Computed values

When the etch step (*Si)2GeCl2 + HCl(g) → (*Si)GeCl3 + *SiH (HCl breaking the Ge-Si back bond; once the site has reacted with 1 Cl2; Ge in place of the reacting Si atom) on Si(100) 2×1 with both atoms of every dimer bearing one Cl (1.18 nm² surface cell) is calculated with transition-state theory on HSE06-D3(BJ)//r²SCAN+rVV10 with a CCSD(T) cluster correction (remark: r2SCAN+rVV10 missed its lab check on barriers; a lower path may exist; includes the strain of a crowded layer), the log10 of the rate per empty site in s⁻¹ for gas-phase reactant at 1 Torr crossing the barrier at 25 °C is -27.3, the log10 of the rate per empty site in s⁻¹ for gas-phase reactant at 1 Torr crossing the barrier at 250 °C is -14.6, the log10 of the rate per empty site in s⁻¹ for gas-phase reactant at 1 Torr crossing the barrier at 600 °C is -7.6, the log10 of the rate constant (s⁻¹) from the adsorbed state at 25 °C is -21.9 and the log10 of the rate constant (s⁻¹) from the adsorbed state at 250 °C is -7.8.